Calculated properties

Crystal, Space group, System, Method, Remark, Result
V2GaC MAX phase, -, "gold on the gallium site, 1 of 8 replaced", r2SCAN, -, lattice constant a 2.922 Å; lattice constant c 12.88 Å; mean distance from the doped site to its 12 nearest neighbours 2.838 Å; change in volume per atom 1.048 %
ZrTiSe2Te2, "P2/m, No. 10", -, HSE06+D3(BJ), -, density of states within about 0.2 eV of the Fermi level 0.120 states/eV per atom
La6PtSe5, "C2/m, No. 12", "(010) facet, 19.1 Å thick film", vdW-DF3-opt1, -, work function 2.9 eV
WNi4, I4/m, -, r2SCAN, -, density of states within about 0.2 eV of the Fermi level 0.875 states/eV per atom
Hf4GePN2, "P-6m2, No. 187", "neutral vacancy on the phosphorus sublattice, supercell of 32 atoms", LDA, -, density of states within about 0.4 eV of the Fermi level 0.412 states/eV per atom
Nb5Ni, "Cmmm, No. 65", "(010) facet, 13.2 Å thick film", r2SCAN+rVV10, -, surface energy 2.8 J/m2
ZrPdNiSn, "F-43m, No. 216", "(110) facet, 9.1 Å thick film", HSE06, doubtful: it includes the strain energy of another functional's geometry, surface energy 1.5 J/m2
cubic potassium tantalate, -, "lead on the potassium site, 1 of 8 replaced", r2SCAN, -, lattice constant a 4.003 Å; mean distance from the doped site to its 12 nearest neighbours 2.802 Å; change in volume per atom 0.527 %